DFT results

We ran harmonic transition-state theory on RPBE//rev-vdW-DF2 on the MoO<sub>2</sub>Br–Br bond-breaking step MoO<sub>2</sub>Br<sub>2</sub>* → MoO<sub>2</sub>Br* + Br* on Si-terminated Mo<sub>3</sub>Si(110) with 3.7 N(CH<sub>3</sub>)<sub>2</sub> nm⁻² preadsorbed (slab area 1.35 × 10⁻¹⁴ cm² per cell) (remark: the layer rearranges into a higher form than its reference, and a lower one may exist; the barrier may be too high, as the path starts above the reactants' lowest state; the search may have missed a lower arrangement of the layer; may be too fast, as any rise to the separated fragments isn't counted; the reactant is unbound in this method, so this means little) and found that its log10 of the forward rate constant in s⁻¹ (200 °C) is 11.0, its log10 of the forward rate constant in s⁻¹ (300 °C) is 11.3 and its log10 of the forward rate constant in s⁻¹ (400 °C) is 11.5.
When the surface reaction SiH<sub>3</sub>N(CH<sub>3</sub>)<sub>2</sub>(ad) → N(CH<sub>3</sub>)<sub>2</sub>(ad) + SiH<sub>3</sub>(ad) on Si-terminated CoSi<sub>2</sub>(111) after deposition of 16.1 Si atoms/nm² (slab area 1.12 × 10⁻¹⁴ cm² per cell) is calculated with harmonic transition-state theory on rev-vdW-DF2 (remark: this method missed its lab check on clean surfaces' barriers; may be too fast, as any rise to the separated fragments isn't counted), the log10 of the forward rate constant in s⁻¹ (200 °C) is 8.9, the log10 of the forward rate constant in s⁻¹ (300 °C) is 9.6, the log10 of the forward rate constant in s⁻¹ (400 °C) is 10.0 and the log10 of the reaction probability per collision from the gas (300 °C) is -2.7.
We ran harmonic transition-state theory on r2SCAN+rVV10//rev-vdW-DF2 on the elementary step CH<sub>3</sub>CHNCH<sub>3</sub>* + * → CH<sub>3</sub>CNCH<sub>3</sub>* + H* on Ni<sub>2</sub>Al<sub>3</sub>(10-11) with Al termination (remark: the same calculation in rev-vdW-DF2 missed its lab check on barriers) and found that its log10 of the forward rate constant in s⁻¹ (200 °C) is 8.6, its log10 of the forward rate constant in s⁻¹ (300 °C) is 9.4, its log10 of the forward rate constant in s⁻¹ (400 °C) is 10.1, its log10 of the backward rate constant in s⁻¹ (300 °C, per site at unit coverages) is 8.0 and its log10 of the reaction probability per collision from the gas (300 °C) is 0.0.
We ran harmonic transition-state theory on rev-vdW-DF2 on the reaction Rh(CH2CHCH2)(CO)2* → Rh(CH2CHCH2)(CO)* + CO* on Al/Rh-terminated RhAl(110) precovered with 15.8 Rh per nm² (1.01 nm² cell) (remark: this method missed its lab check on clean surfaces' barriers; it may split as it lands; may be too fast, as any rise to the separated fragments isn't counted) and found that its log10 of the forward rate constant in s⁻¹ (200 °C) is 11.8, its log10 of the forward rate constant in s⁻¹ (300 °C) is 12.1 and its log10 of the forward rate constant in s⁻¹ (400 °C) is 12.3.